* ZrNbAl4 (#216), +0.5% biaxial strain in the (001) plane: PBEsol density of states within about 0.2 eV of the Fermi energy 0.387 states/eV per atom, energy relative to the unstrained structure 0.779 meV per atom, ⟨σ_∥⟩ (tension positive) 1.489 GPa
* Ba2Bi3 (Immm), +2% biaxial strain in the (001) plane, other dimensions held: LDA density of states within about 0.2 eV of the Fermi energy 0.517 states/eV per atom
* TaPd6Sb (#123): TASK density of states within about 0.2 eV of the Fermi energy 0.409 states/eV per atom
* Ge6SiC (#156), -1.5% biaxial strain in the (0001) plane: HISS density of states within about 0.2 eV of the Fermi energy 0.040 states/eV per atom, energy relative to the unstrained structure 6.187 meV per atom, ⟨σ_∥⟩ (tension positive) -3.524 GPa
* MoNi2Al (#194): WC density of states within about 0.2 eV of the Fermi energy 0.926 states/eV per atom
* Pt5Ag (#65), on the lattice of Pt5Cu: BLYP density of states within about 0.2 eV of the Fermi energy 1.212 states/eV per atom
* inverse Heusler Mn2RuSn (F-43m), -1.5% biaxial strain in the (111) plane: r²SCAN density of states within about 0.2 eV of the Fermi energy 0.316 states/eV per atom, mean carrier speed at the Fermi energy 4.899 10⁵ m/s, spin polarisation in the vicinity of the Fermi level 66.15 %, maximum spin magnetic moment on a single atom 3.974 μB, energy relative to the unstrained structure 7.296 meV per atom, ⟨σ_∥⟩ (tension positive) -5.099 GPa
* MgLaCu2 (#225), +1.2% biaxial strain in the (111) plane: r2SCAN-L density of states within about 0.2 eV of the Fermi energy 0.781 states/eV per atom, mean carrier speed at the Fermi energy 3.990 10⁵ m/s, ⟨σ_∥⟩ (tension positive) 0.188 GPa
* TaSb2N3 (P4/mmm): LDA+SOC density of states within about 0.2 eV of the Fermi energy 0.554 states/eV per atom
* VTiGe (P-62m): r²SCAN density of states within about 0.2 eV of the Fermi energy 0.740 states/eV per atom
* HfTi2Sn (Pmmm): AM05 density of states within about 0.2 eV of the Fermi energy 1.101 states/eV per atom, mean carrier speed at the Fermi energy 2.652 10⁵ m/s
* TaRu2Pt (#119): r2SCAN-L density of states within about 0.2 eV of the Fermi energy 0.678 states/eV per atom, mean carrier speed at the Fermi energy 3.880 10⁵ m/s
* L12 FePt3, +1.6% biaxial strain in the (001) plane, other dimensions held: WC (remark: not the ground state) density of states within about 0.2 eV of the Fermi energy 1.143 states/eV per atom, mean carrier speed at the Fermi energy 2.986 10⁵ m/s, spin polarisation in the vicinity of the Fermi level -38.61 %, maximum spin magnetic moment on a single atom 3.201 μB; vs measured: unstrained FePt3 (Cu3Au type, Pm-3m): ordered moment = 3.3 μB (for Fe, atomically ordered, neutron diffraction)
* CoPt8 (#139), +1.5% biaxial strain in the (001) plane: HSE06 density of states within about 0.2 eV of the Fermi energy 0.582 states/eV per atom, spin polarisation in the vicinity of the Fermi level -6.67 %, maximum spin magnetic moment on a single atom 2.530 μB, energy relative to the unstrained structure 5.314 meV per atom, ⟨σ_∥⟩ (tension positive) 3.676 GPa
* Ta2Li (#11), at 10 GPa: MS-PBEl (remark: doubtful: the cell isn't fully relaxed) density of states within about 0.2 eV of the Fermi energy 0.859 states/eV per atom
* SrTi2C2 (#139): SCAN density of states within about 0.2 eV of the Fermi energy 0.399 states/eV per atom
* LaAu2ZnGa2 (#164): WC density of states within about 0.2 eV of the Fermi energy 0.470 states/eV per atom
* Sb3Se2 (#166), -1.2% biaxial strain in the (0001) plane: HSE06 density of states within about 0.2 eV of the Fermi energy 0.541 states/eV per atom, energy relative to the unstrained structure 1.425 meV per atom, ⟨σ_∥⟩ (tension positive) -0.840 GPa
* TaMoN2 (#25): BLYP density of states within about 0.2 eV of the Fermi energy 0.389 states/eV per atom, mean carrier speed at the Fermi energy 4.351 10⁵ m/s
* NiSn (#194), +1.5% uniaxial strain along [0001]: PBEsol density of states within about 0.2 eV of the Fermi energy 0.527 states/eV per atom, mean carrier speed at the Fermi energy 6.907 10⁵ m/s, energy relative to the unstrained structure 1.513 meV per atom, uniaxial stress (tension positive) 1.979 GPa
* HgGaBr (#156), on the lattice of HgGaCl: LDA (VWN) density of states within about 0.2 eV of the Fermi energy 0.035 states/eV per atom
* NbFe2In (#225), +2% biaxial strain in the (110) plane: PBEsol density of states within about 0.2 eV of the Fermi energy 0.347 states/eV per atom, mean carrier speed at the Fermi energy 1.685 10⁵ m/s, energy relative to the unstrained structure 12.28 meV per atom, ⟨σ_∥⟩ (tension positive) 6.733 GPa
* MoS2 (molybdenum(IV) sulfide) (#136): HSE06 density of states within about 0.2 eV of the Fermi energy 0.427 states/eV per atom
* AuSn2 (#58), +4.5% biaxial strain in the (010) plane: HSE06 density of states within about 0.2 eV of the Fermi energy 0.368 states/eV per atom, ⟨σ_∥⟩ (tension positive) 2.141 GPa
* WAs2 (tungsten diarsenide) (#12): LDA density of states within about 0.2 eV of the Fermi energy 0.396 states/eV per atom
* AlZn3 (#166), +1.5% biaxial strain in the (0001) plane: HSE06 density of states within about 0.2 eV of the Fermi energy 0.244 states/eV per atom, mean carrier speed at the Fermi energy 15.36 10⁵ m/s
* HfTiNb8 (#65): HSE06 density of states within about 0.2 eV of the Fermi energy 1.177 states/eV per atom
* CoPt4Ni (P4/mmm), +2.25% uniaxial strain along [100], other dimensions held: r²SCAN density of states within about 0.2 eV of the Fermi energy 0.800 states/eV per atom, spin polarisation in the vicinity of the Fermi level -54.04 %, maximum spin magnetic moment on a single atom 2.256 μB, energy relative to the unstrained structure 9.047 meV per atom, uniaxial stress (tension positive) 8.680 GPa
* NiAl (Cmcm): r²SCAN density of states within about 0.2 eV of the Fermi energy 0.403 states/eV per atom, mean carrier speed at the Fermi energy 6.341 10⁵ m/s
* Sr2AgIn3 (#8): PBEsol density of states within about 0.2 eV of the Fermi energy 0.511 states/eV per atom, modulus of rigidity (Hill average) 23.89 GPa, Hill-averaged Young's modulus 60.57 GPa, Drude plasma energy ħω_p averaged over directions 3.374 eV, mean ρ_0 × λ over crystal directions 22.93 10⁻¹⁶ Ω m², Voigt-Reuss-Hill Poisson ratio ν_VRH 0.268
* TaPt2 (I4/mmm): optB86b-vdW density of states within about 0.2 eV of the Fermi energy 0.417 states/eV per atom, mean carrier speed at the Fermi energy 5.121 10⁵ m/s
* Ti2Ru4IrAl3 (P4mm): r²SCAN density of states within about 0.2 eV of the Fermi energy 0.438 states/eV per atom